Calculations on Ti6NiBi2 (P31m, #157) with DFT-PBEsol yield a mean density of states in a window of roughly ±0.4 eV centred on EF of 1.014 states/eV per atom.
With PBEsol+DMFT, we obtain for the (10-10) face of PdSn (P6_3/mmc, #194) (3.5 Å film) a largest local d moment surviving at long times in the paramagnet of 0.014 μ_B, a maximum instantaneous local moment of a d shell of 0.658 μ_B and a quasiparticle mass enhancement 1/Z of 1.009.
With hybrid DFT (HSE06), we obtain for the (10-11) face of MgZr2 (C2/m, #12) (10.9 Å film) a work function Φ of 3.78 eV.
Calculations on La4YAu5 (P4/mmm, #123) with SevenNet-0 (machine-learned potential) yield a bulk modulus K of 68 GPa.
With PET-OMat-S (machine-learned potential), we obtain for a neutral Sn vacancy in SnPt3S4Se4 (P3m1) (48-atom cell, from the pure elements) (remark: doubtful: it includes the strain energy of another functional's geometry) a formation energy E_f of 4.58 eV.
With hybrid DFT (HSE06), we obtain for IrGaO4 (I4_1md, #109) (remark: doubtful: the average over energy may be far from the value at the Fermi level itself, and can even change the other way) a mean density of states in a window of roughly ±0.4 eV centred on EF of 0.178 states/eV per atom.
With HISS, we obtain for substitutional Sb on the Te site (Sb_Te) in CuGa2Te4 (P-42m, #111) (1 in 16) a mean density of states in a window of roughly ±0.4 eV centred on EF of 0.301 states/eV per atom.
With DFT-PBEsol, we obtain for substitutional Ag on the Mg site (Ag_Mg) in CaMgGa2 (P4/mmm, #123) (1 in 8) a substitutional energy of 0.36 eV.
Calculations on CuTlTe2 (Fdd2) with CAM-B3LYP (remark: doubtful: the run may have ended in a false, metastable or unconverged electronic or spin state) yield a theoretical electronic band gap of 0.72 eV. Experimentally, CuTlTe2 (phase not stated) has a band gap of 0.9 eV.
Calculations on GaAl5PAs5 (Pmm2) with DFT (r2SCAN) yield an a-axis lattice constant of 3.991 angstrom, a unit-cell edge length b of 3.991 angstrom and a c-axis lattice parameter of 16.91 angstrom.
With MS-B86bl, we obtain for the (100) face of ZrIn3 (I4/mmm, #139) (4.2 Å film) a mean density of states in a window of roughly ±0.2 eV centred on EF of 0.888 states/eV per atom.
Calculations on a neutral Ga-site vacancy (V_Ga) in Sc3Rh4Ga (R-3m, #166) (32-atom cell, from the pure elements) with r2SCAN+SOC yield a formation energy E_f of 3.08 eV.
With DFT (r2SCAN), we obtain for GdYPd6In (P3m1, #156) an alloy formation enthalpy from the P-3m1 parent compounds Gd2Pd6In and Y2Pd6In of 0.013 meV per atom, a Poisson's ratio (Voigt–Reuss–Hill average) of 0.413, an aggregate compressional wave velocity VP of 3.910 km s⁻¹, a transverse elastic wave velocity in the polycrystal of 1.507 km s⁻¹ and a Debye characteristic temperature from elastic data of 191.1 K.
Calculations on CoNiAuAgSn4 (Cm, #8) with DFT-PBEsol yield a bulk modulus K of 109 GPa.
Calculations on CrTi2MoN4 (P3m1) with DFT-PBEsol (remark: without LO-TO splitting) yield a highest Γ-point phonon frequency of 639 cm-1.
With hybrid DFT (HSE06), we obtain for Ba2UMnS2O4 (I4/mmm, #139) a highest spin moment of any atom of 4.503 μ_B.
With hybrid DFT (HSE06), we obtain for Ti2RuNiGe2 (Pmn2_1, #31) (remark: doubtful: it includes the strain energy of another functional's geometry) an E_form of -0.70 eV atom⁻¹.
With hybrid DFT (HSE06), we obtain for ordered Hf0.75Zr0.25O2 (Pm, #6) an onset of the high-absorption region (α ≥ 10/μm) of 6.183 eV, a R at 589 nm of 15.05 %, a refractive index at a wavelength of 589 nm of 2.268, a 589 nm extinction coefficient of 0.000, a refractive index at a wavelength of 193 nm of 3.051 and a 193 nm extinction coefficient of 0.243.
With DFT (LDA), we obtain for the (11-20) face of NaZrS2 (R-3m, #166) (3.6 Å film) (remark: doubtful: it includes the strain energy of another functional's geometry) a surface energy γ of 0.87 J m-2.
Calculations on a neutral P vacancy (site 3 of 3) in In8P3Sb5 (R3m) (48-atom cell) with DFT (r2SCAN) yield an average displacement of first-nearest-neighbor atoms away from the defect site of -0.173 angstrom and a maximum displacement of a host atom from its unrelaxed position of 0.590 angstrom.
With hybrid DFT (HSE06), we obtain for the (11-20) face of CrTiSiN (R3m, #160) (5.8 Å film) a mean density of states in a window of roughly ±0.2 eV centred on EF of 0.311 states/eV per atom, a spin polarization ratio near the Fermi energy of -20.74 % and a highest spin moment of any atom of 2.947 μ_B.
With DFT (r2SCAN), we obtain for the (001) surface of La2PtPd2 (Immm) (8.0 Å film) a mean nearest-neighbor separation of 2.865 angstrom, a slab thickness d between the centres of the outermost atoms of 7.127 angstrom and a shortest interatomic distance d_min of 2.820 angstrom.
Calculations on AuInSn (F-43m, #216) with DFT (LDA) yield a minimum optical phonon frequency ω_min at the Γ point (imaginary modes negative) of 120.3 cm-1.
Calculations on 1T-VSe2 (P-3m1) with DFT (LDA) yield a mean density of states in a window of roughly ±0.4 eV centred on EF of 0.720 states/eV per atom, a spin polarization ratio near the Fermi energy of 20.05 % and a highest spin moment of any atom of 0.855 μ_B.
With DFT (r2SCAN), we obtain for the (110) surface of SrCa3Zn2 (P4mm) (5.3 Å film) a mean nearest-neighbor separation of 3.026 angstrom, a slab thickness d between the centres of the outermost atoms of 3.008 angstrom and a shortest interatomic distance d_min of 2.959 angstrom.
With DFT (r2SCAN), we obtain for Cl substituting for O (site 3 of 4) in Cu3Nb2O8 (P-1) (12.5% Cl) (remark: not the ground state) an a-axis lattice constant of 5.358 angstrom, a unit-cell edge length b of 5.601 angstrom, a c-axis lattice parameter of 6.215 angstrom, an average distance from the dopant site to its 3 nearest neighbors of 2.432 angstrom and a ΔV_atom/V_atom of 8.402 %.
Calculations on the (110) surface of Pd4Cu (I4/mmm) (5.8 Å film) with r2SCAN+D3(BJ) yield a surface energy γ of 2.22 J m-2.
Calculations on the (11-20) face of ordered Ga0.5Al0.5P (R-3m, #166) (3.8 Å film) with HISS+SOC yield an ionization potential (IP) of 5.73 eV.
With r2SCAN+SOC, we obtain for the (0001) face of PtAu8Ag6 (R-3, #148) (11.6 Å film) (remark: doubtful: it includes the strain energy of another functional's geometry) a surface energy γ of 0.97 J m-2.
With rev-vdW-DF2, we obtain for MnFe2Ni4Ga (Amm2, #38) a mean density of states in a window of roughly ±0.4 eV centred on EF of 1.052 states/eV per atom, a spin polarization ratio near the Fermi energy of -28.74 % and a highest spin moment of any atom of 2.892 μ_B.
Calculations on neutral Pt on the Mg site (Pt_Mg) in MgSc3Pt2 (Pmc2_1, #26) (24-atom cell) with DFT (r2SCAN) yield a mean density of states in a window of roughly ±0.4 eV centred on EF of 0.744 states/eV per atom.
With GAM, we obtain for the (100) surface of Fe3Pt2Ni (C2/m) (12.8 Å film) a work function Φ of 4.75 eV.